First-principles data

r2SCAN+rVV10 predicts that B8O (Cm) (remark: no self-trapped carrier was found) has a self-trapped hole (STH) binding energy of 0.00 eV. r2SCAN predicts that tetragonal Si$_{2}$BP (I-42d, No. 122) (remark: no self-trapped carrier was found) has a self-trapped hole (STH) binding energy of 0.00 eV. r2SCAN gives tetragonal MgHgSi$_{2}$P$_{4}$ (I-4, No. 82) (remark: no self-trapped carrier was found) a self-trapped hole (STH) binding energy of 0.00 eV. r2SCAN predicts that cubic MgZn$_{3}$S$_{4}$ (P-43m, No. 215) (remark: no self-trapped carrier was found) has a self-trapped hole (STH) binding energy of 0.00 eV. r2SCAN+rVV10 predicts that tetragonal Cd$_{4}$BeTe$_{5}$ (I-4, No. 82) (remark: no self-trapped carrier was found) has a self-trapped hole (STH) binding energy of 0.00 eV. r2SCAN gives monoclinic AgPtPS$_{2}$ (P2$_{1}$/c, No. 14) (remark: no self-trapped carrier was found) a self-trapped hole (STH) binding energy of 0.00 eV. r2SCAN+rVV10 gives BeGeAs2 (I-42d) (remark: no self-trapped carrier was found) a self-trapped hole (STH) binding energy of 0.00 eV. r2SCAN+rVV10 predicts that trigonal LiGeSbSe$_{3}$ (P3m1, No. 156) (remark: no self-trapped carrier was found) has a self-trapped hole (STH) binding energy of 0.00 eV.